(110) Ta₃Nb₄ surface (I4/mmm, #139), 9.3 Å thick film by PBEsol -> surface energy per unit area 2.42 J/m^2
Al4PAs2Sb (I-42m), Ga substituting for Al, 1 in 16 by r2SCAN -> unit cell dimension a 5.758 Å, unit-cell parameter c 11.45 Å, ⟨dNN⟩ (dopant site, 4-fold coordination) 2.491 Å, lattice volume change on a per-atom basis -0.061 %
Ti₂CoCu (P4mm, #99), substitutional niobium on the titanium site (next to 2 Co, 4 Cu and 8 Ti), 1-in-16 replacement by PBEsol -> density of states within about 0.4 eV of the Fermi energy 1.029 states/eV per atom, spin polarisation of the electronic states near the Fermi level -14.59 %, net μ_spin per cell 4.667 Bohr magnetons, largest local spin magnetic moment μ_spin 0.656 Bohr magnetons
Ag3CuAl3 (I4mm), (110) surface, 8.4 Å film by PBEsol -> density of states within about 0.2 eV of the Fermi energy 0.302 states/eV per atom
A15 Nb₃In, substitutional vanadium on the indium site, 1-in-8 replacement by SevenNet-0 (machine-learned potential) -> substitution energy E_sub 0.23 eV
strontium dithionate (R3, #146), free-standing 2D crystal, 3 ML by SevenNet-0+D3(BJ) (machine-learned potential) -> cleaving energy 0.11 J/m^2
Nb2WSi3C6 (P3m1), As substituting for C (site 1 of 6), 1 in 24 by r2SCAN -> substitution energy E_sub 2.13 eV
(111) L12 TmAl₃ surface, 7.2 Å thick film by r2SCAN (remark: doubtful: the cell isn't fully relaxed) -> net magnetization 0.48 μ_B/atom
ordered Hf₀.₇₅Ti₀.₂₅Se₂ (R3̄m, #166), free-standing 2D crystal, 2 ML by HSEsol -> calculated direct band gap 0.725 eV
(100) Cs₂SnCl₄Br₂ surface (I4/mmm, #139), 3.8 Å thick film by HSEsol -> ionization potential 7.54 eV
CuIn₂Sb₂ (P2₁/c, #14) by OFR2 -> density of states within about 0.2 eV of the Fermi energy 0.357 states/eV per atom
HfZrNb₂Si₂ (I4mm, #107), substitutional aluminum on the silicon site (next to 4 Hf, 4 Nb and 1 Zr), 1-in-10 replacement by r2SCAN -> density of states within about 0.4 eV of the Fermi energy 0.506 states/eV per atom
Hf₆AlN (R3̄, #148) by PBEsol (remark: without LO-TO splitting) -> ω_max(Γ) 558 cm-1
CsRbPtC₂ (P3m1, #156) by PBEsol -> calculated bandgap 1.18 eV
Ta₃Mo₅ (Cmmm, #65), neutral molybdenum on the tantalum site (site 1 of 2), supercell size: 32 atoms by vdW-DF2 -> density of states within about 0.4 eV of the Fermi energy 0.570 states/eV per atom
Ta₅NbN₃ (R3, #146) by r2SCAN -> unit cell dimension a 5.334 Å, unit-cell parameter c 14.68 Å
(100) MgMnSi surface (P4/nmm, #129), 5.7 Å thick film by PBEsol -> surface energy per unit area 1.76 J/m^2
PtNi6 (R-3m) by PBEsol -> net magnetization 0.59 μ_B/atom
ditantalum silicide (I4/mcm, #140), substitutional indium on the silicon site, dopant: In, 25% by OFR2 -> density of states within about 0.4 eV of the Fermi energy 0.579 states/eV per atom
Hf₂Ni (I4/mcm, #140), substitutional copper on the nickel site, dopant: Cu, 12.5% by OFR2 (remark: doubtful: the average over energy may be far from the value at the Fermi level itself, and can even change the other way) -> density of states within about 0.4 eV of the Fermi energy 1.125 states/eV per atom
HfZr₂Se₄ (P1, #1) by r2SCAN -> crystallographic density Dx 7.133 g/cm³, average nearest-neighbor distance 2.683 Å, unit cell dimension a 7.353 Å, lattice parameter b 7.400 Å, unit-cell parameter c 7.484 Å, average bond length from Zr to its 6 closest atoms 2.759 Å
Ag₈In (I4/mmm, #139) by r²SCAN+D3(BJ)-ATM -> formation energy -0.03 eV per atom
La₂NiGa₁₀ (I4/mmm, #139) by r2SCAN -> average volume per atom 18.9 Å³/atom
Ag3TeSe2SF (Cm) by HSE06 -> formation energy -0.39 eV per atom